r2SCAN run on pyrochlore calcium pyrotantalate finished: lattice thermal conductivity κ_a at 300 K from r2SCAN BTE calculations = 3.29 W m-1 K-1, phonon thermal conductivity along b at 300 K from r²SCAN Boltzmann transport calculations = 3.29 W m-1 K-1, lattice thermal conductivity κ_L in the c direction at 300 K from the phonon BTE with the r2SCAN functional = 3.29 W m-1 K-1, phonon mean-free-path at a normalised accumulated thermal conductivity of 0.5 at 300 K (Peierls–Boltzmann equation, r²SCAN) = 12.4 nm, average LTC at 300 K excluding isotope scattering, from r2SCAN Boltzmann transport calculations = 3.29 W m-1 K-1, τ_4ph⁻¹/τ_tot⁻¹ for heat-carrying modes (r2SCAN-BTE, T = 300 K) = 20.0 %